clean Pd(100) surface after uptake of 9.9 Cl atoms/nm², reaction Cl(g) → Cl(surface), 1.21 nm² cell by rev-vdW-DF2//r2SCAN+rVV10 (remark: r2SCAN+rVV10 missed its lab check; its electronic state is in doubt; r2SCAN+rVV10's magnetism here may be an artefact) → mean reaction energy (from zero up to this coverage) -2.81 eV
a single S adatom on bare WC(0001), ending in W by rev-vdW-DF2 (remark: not checked against measurements) → adsorption energy from the free atom (negative if bound) -6.730 eV
beta-Ga2O3 [C2/m], Mg on Ga's site next to Mg on Ga's site, charge 0, spin 1, on the Ga site with 4 O at a mean 1.84 Å and the Ga site with 6 O at a mean 2.00 Å, about C1 symmetry by r2SCAN on HSE06 geometries → net spin on all the Ga atoms -0.04 electrons, net spin on all the Mg atoms -0.01 electrons, net spin on all the O atoms 2.05 electrons
zinc-blende CdTe, (V(Cd)–Hᵢ) defect complex, charge -1, C3v symmetry, local vibrational mode: the highest of 2, mainly a stretch of Te-H by RPBE at r2SCAN's lattice → harmonic wavenumber (64-site cell, one k-point) 1989 cm-1
2×1-reconstructed clean Si(001) surface at −1.5% biaxial in-plane strain, neutral S atom on Si's site, 2.29 nm² cell by RPBE//r2SCAN+rVV10 (remark: r2SCAN+rVV10 missed its lab check; includes a rearrangement of the surface; may include the trapping of the dopant's carrier) → segregation energy from the ninth atomic layer to the fourth atomic layer (under a dimer row) (negative if favourable) -1.48 eV
Ru at the coherent Σ3 (112)[11̄0] twin STGB of W (bcc), 1.36 solute atoms per nm² by RPBE (remark: the same calculation in r2SCAN missed its lab check) → segregation energy from its most stable site in bulk W (negative if bound) (most stable site) -0.58 eV
amorphous organosilicate dielectric (SiCOH) containing one -CH3 group per silicon atom (simulated as Si₂₂C₂₂O₃₃H₆₆), reaction Si-O + H2S → Si-SH + H-O of one molecule with one Si-O bond, at one 1.63 Å bond picked as typical, with the attacked Si bonded to 3 O and 1 C, and the leaving O to 2 Si at an angle of 133° to the bond by rev-vdW-DF2 on r2SCAN+rVV10 geometries (remark: not checked against measurements; the glass is a bond-switching model) → energy of the molecule beside the bond before it reacts (relative to the free gas and the empty glass) 0.01 eV
Ge vacancy near the SiO₂/strained Si₀.₅Ge₀.₅(001) interface (in-plane lattice parameter of Si), 2.0 Å into the Si0.5Ge0.5 from interface 2, at a site bonded to 1 Ge + 3 Si by HSE06 (remark: one site in one model; a metastable level; the defect moves or rebonds away from this site; a nearby site is lower; a lower state of another sort isn't counted; includes a wider rearrangement of the stack; its rebonding leaves an atom further out short of a bond; not converged with the cell's size; this method missed its lab check) → transition level above valence band of Si0.5Ge0.5 (-2/-3) 0.66 eV, transition level below conduction band of Si0.5Ge0.5 (-2/-3) 0.08 eV, transition level above valence band of amorphous SiO2 (-2/-3) 5.34 eV, transition level below conduction band of amorphous SiO2 (-2/-3) 2.14 eV
Al(111) clean surface, reaction Ta(NMe2)5 → Ta(NMe2)4* + NMe2* (dissociative adsorption), 1.10 nm² cell by rev-vdW-DF2//r2SCAN+rVV10 (remark: not checked against measurements) → adsorption energy before reaction (negative if bound) -0.84 eV, reaction energy (from the separated reactants to the product, at the best site found) -0.77 eV
indium gallium oxide (amorphous, 3 In per 1 Ga), In atom (bonded to 6 O at 2.11 to 2.29 Å) (the lower in coupling of 2 such), defect-free, quenched sample 5 by r2SCAN with semicore states (remark: such values missed their lab check, which had only other elements; a learned potential made the glass) → quadrupole coupling C_Q of ¹¹⁵In 119 MHz
hydroxyl-terminated α-Al₂O₃(0001) at a bridging OH coverage of 15.3 nm⁻², C atom (in C4H10AlO2; bonded to H, O and 2 C) of the adsorbed product of the step O-AlMe(OiPr)* + H2O2 → O-Al(OMe)(OiPr)* + H2O (earlier: AlMe2(OiPr) monomer binds at O-H and loses Me as CH4), coverage 0.73 per nm² by r2SCAN ΔSCF on r2SCAN+rVV10 geometries (remark: not checked against measurements; the product may have lower forms) → core-level C 1s binding-energy shift (relative to C bonded to H, O and 2 C in gaseous AlMe2(OiPr)) -1.81 eV, initial-state part of the C 1s shift (relative to C bonded to H, O and 2 C in gaseous AlMe2(OiPr)) -1.06 eV, final-state (screening) part of the C 1s shift (relative to C bonded to H, O and 2 C in gaseous AlMe2(OiPr)) -0.75 eV
the gas-phase dissociation IrCp(CO)(NCMe)⁺ (rearranged) → Ir(CO)(NCMe)⁺ + Cp, NCMe: acetonitrile by ωB97M-V//ωB97X-D3(BJ) (remark: not checked against measurements) → dissociation energy at 0 K 4.20 eV
a shorted capacitor of tetragonal (P4mm) PbZr0.5Ti0.5O3 (001) between Ir(001) electrodes, 17 cation planes thick, ending in PbO, ordered alloy, fcc Ir strained to fit the film, abrupt single-domain model, planes counted from the interface that the polarization points away from by r2SCAN+rVV10 (remark: not checked against measurements) → out-of-plane polar cation-anion offset in cation plane 7 0.49 Å, out-of-plane polar cation-anion offset in cation plane 8 0.37 Å, out-of-plane polar cation-anion offset in cation plane 9 0.49 Å, out-of-plane polar cation-anion offset in cation plane 10 0.37 Å, out-of-plane polar cation-anion offset in cation plane 11 0.49 Å, out-of-plane polar cation-anion offset in cation plane 12 0.37 Å
gaseous HfCl(NMe2)2, name: chlorobis(dimethylamido)hafnium by binary-encounter-Bethe (BEB) theory on G0W0 levels//ωB97X-D3(BJ) (remark: not checked against measurements) → peak total electron-impact ionization cross section 26.1 Å², electron energy at the peak of the ionization cross section 70 eV
a-InGaZnO (In:Ga:Zn = 1:4:1), Zn atom (bonded to 5 O at 1.96 to 2.26 Å), defect-free, quenched sample 8 by r2SCAN with semicore states (remark: such values missed their lab check; a learned potential made the glass) → quadrupole coupling C_Q of ⁶⁷Zn -29.5 MHz
interstitial H in amorphous In-Nb oxide (In:Nb = 5:1), Fermi level at the conduction band minimum, against ½H2 by HSE06 (relaxed in HSE06) (remark: a learned potential made the glass; not checked against measurements; single trapped electrons weren't searched, and may be lower in hybrids) → standard deviation over sites of the formation energy (charge +1) 0.24 eV, standard deviation over sites of the formation energy (charge -1, counting only the hydride at -1) 0.25 eV
Si(100)-(2×1):Br (one Br on each dimer atom) with 1.7 Br per nm² replaced by F, removal of one surface atom as SiF2(g), 1.18 nm² cell by rev-vdW-DF2//r2SCAN+rVV10 (remark: not checked against measurements; an upper bound) → removal energy (at the easiest site found, with any ligands taken from the surface) 4.11 eV
zinc-blende GaAs [F4̄3m, #216], W(Ga) defect, neutral, 1 unpaired electron by HSE06 (remark: from a small supercell, whose images affect the defect strongly; the force constants are rough) → stretching force constant between W and As (the 4 nearest As) 10.5 eV/Å²
gallium zinc oxide (amorphous, 5 Ga per 1 Zn), O atom (bonded to 3 Ga at 1.86 to 1.95 Å), defect-free, quenched sample 3 by LAK on r2SCAN geometries (remark: such values missed their lab check; a learned potential made the glass) → quadrupole coupling C_Q of ¹⁷O 5.62 MHz
Ti substituting for Sc at the coincidence interface of Al₃Sc(111) with N-terminated WC-type TaN(0001), most stable site, one solute atom per 0.87 nm², matched at 1:4 surface cells, rotated by 0°, TaN strained by -1.6% and -1.6% by r²SCAN (remark: an idealized interface, with no sites tried inside the TaN) → shortest Ti-Al distance from the solute 2.84 Å, Voronoi volume of the Ti solute 16.5 Å³
gallium zinc oxide (amorphous, 2 Ga per 1 Zn), O atom (bonded to 2 Ga and 1 Zn; 3.96 Å from the defect) at interstitial H (charge -1; as a hydroxyl; nearest metals Ga at 2.4 Å, Ga at 2.6 Å, Ga at 2.8 Å, Ga at 2.9 Å and Ga at 3.1 Å) by LAK on r2SCAN geometries (remark: such values missed their lab check; a learned potential made the glass; metals trap two of the electrons) → quadrupole coupling C_Q of ¹⁷O 6.56 MHz
m-HfO₂(010) with TiN(001) top and bottom electrodes and 7.5 additional O atoms per nm², Ti atom (bonded to 4 O at 1.75 to 2.37 Å and 3 N at 2.13 to 2.39 Å; bonded to the added N; 0.9 Å outside the electrode's outer plane) at interstitial N (in the electrode's outer plane) in a stack by PBEsol ΔSCF on r2SCAN geometries (remark: atoms' shifts narrowly missed their lab check; one small model of the interface; includes a wider rearrangement of the stack) → core-level Ti 2p3/2 binding energy (from the Fermi level, calibrated to one measured line) 456.79 eV, core-level Ti 2p binding-energy shift (relative to the mean line inside the electrode without the defect) 1.21 eV, initial-state part of the Ti 2p shift (relative to the mean line inside the electrode without the defect) 0.70 eV, final-state (screening) part of the Ti 2p shift (relative to the mean line inside the electrode without the defect) 0.51 eV
(0001) facet of LaF₃, ligand transfer F* + SiHCl3 → Cl* + SiHFCl2, which hands Cl to a top La atom (originally bonded to 9 F), 1.33 nm² cell by rev-vdW-DF2//r2SCAN+rVV10 (remark: not checked against measurements; other bonds change too) → reaction energy (from the most strongly bound state found to the separated products) 0.56 eV
c-In₂O₃, Pb(In) defect, C2-symmetric In site, charge +1, no free-carrier scattering, 1e20 defects/cm³, 300 K, relaxation-time approximation by HSE06 (partly with r2SCAN force constants) + T-matrix and Boltzmann transport (remark: the same calculation in r2SCAN missed its lab check on dopants that give free carriers; the defect's scattering is probably a little low) → phonon frequency (below which 50% of the heat is carried) 1.5 THz, phonon mean free path (below which 50% of the heat is carried) 120 nm